a collision-limit estimate on ωB97M-V//PBE0-D3(BJ) gives the gas-phase reaction Zn(OEt)2 → Zn(OEt) + OEt (remark: not checked against measurements) an upper bound on log10(k∞/s⁻¹) at 200 °C of -18.0, an upper bound on log10(k∞/s⁻¹) at 300 °C of -11.3 and an upper bound on log10(k∞/s⁻¹) at 400 °C of -6.6.
a collision-limit estimate on PBE0-D3(BJ) gives the gas-phase reaction RuCp(SiH3)(CO)2 → RuCp(CO)2 + SiH3 (remark: not checked against measurements) an upper bound on log10(k∞/s⁻¹) at 200 °C of -14.1, an upper bound on log10(k∞/s⁻¹) at 300 °C of -8.4 and an upper bound on log10(k∞/s⁻¹) at 400 °C of -4.3.
a collision-limit estimate on ωB97M(2)//PBE0-D3(BJ) gives the gas-phase reaction Ir(MeCp)(C2H4)2 → Ir(C2H4)2 + MeCp (remark: not checked against measurements; far from the other functionals) an upper bound on log10(k∞/s⁻¹) at 200 °C of -23.1, an upper bound on log10(k∞/s⁻¹) at 300 °C of -15.5 and an upper bound on log10(k∞/s⁻¹) at 400 °C of -10.1.
a collision-limit estimate on ωB97M(2)//PBE0-D3(BJ) gives the gas-phase reaction Ba(MeCp)2 → Ba(MeCp) + MeCp (remark: not checked against measurements) an upper bound on log10(k∞/s⁻¹) at 200 °C of -20.1, an upper bound on log10(k∞/s⁻¹) at 300 °C of -13.1 and an upper bound on log10(k∞/s⁻¹) at 400 °C of -8.2.
a collision-limit estimate on r²SCAN-D4//PBE0-D3(BJ) gives the gas-phase reaction [BHMe2]2 → 2 BHMe2 (remark: not checked against measurements) an upper bound on log10(k∞/s⁻¹) at 200 °C of 8.5, an upper bound on log10(k∞/s⁻¹) at 300 °C of 10.5 and an upper bound on log10(k∞/s⁻¹) at 400 °C of 11.8.
a collision-limit estimate on PBE0-D3(BJ) gives the gas-phase reaction MoOBr4 → MoOBr3 + Br (remark: not checked against measurements) an upper bound on log10(k∞/s⁻¹) at 200 °C of 3.0, an upper bound on log10(k∞/s⁻¹) at 300 °C of 5.5 and an upper bound on log10(k∞/s⁻¹) at 400 °C of 7.3.
a collision-limit estimate on r²SCAN-D4//PBE0-D3(BJ) predicts that the gas-phase reaction GeH2(C2H4) → GeH2 + C2H4 (remark: not checked against measurements) has an upper bound on log10(k∞/s⁻¹) at 200 °C of 5.9, an upper bound on log10(k∞/s⁻¹) at 300 °C of 7.8 and an upper bound on log10(k∞/s⁻¹) at 400 °C of 9.2.
a collision-limit estimate on ωB97M-V//PBE0-D3(BJ) gives the gas-phase reaction ZnH(NMe2) → ZnH + NMe2 (remark: not checked against measurements) an upper bound on log10(k∞/s⁻¹) at 200 °C of -13.8, an upper bound on log10(k∞/s⁻¹) at 300 °C of -8.3 and an upper bound on log10(k∞/s⁻¹) at 400 °C of -4.4.